With PBEsol on HSE06 geometries, we obtain for Mg on Ga's site in wurtzite GaN (space group P63mc) (charge 0, spin 1/2, about C1 symmetry, nucleus: Ga with 4 N at 1.91 to 1.96 Å, 1.91 Å from the atom with the most spin, mean of 2 alike, the lower in isotropic coupling's size of 2 such) (remark: may not be the lowest state of this charge; the cell is far too small for this state; not a gapped ground state in this method; the isotropic part lacks core polarization) a gallium-69 contact hyperfine constant of -15.0 MHz and an anisotropic part (A∥ − a_iso)/2 of the ⁶⁹Ga hyperfine interaction of -0.61 MHz.